Calculated properties

Crystal & Symmetry & Method & Remark & Energy of mixing ΔE$_{mix}$ (reference states: K$_2$PdS$_2$ and K$_2$PtS$_2$, both in space group Cmc21) [meV per atom] \\
\hline
K$_4$PdPtS$_4$ & Cm, no. 8 & HSE & doubtful: it includes the strain energy of another functional's geometry & 0.042 \\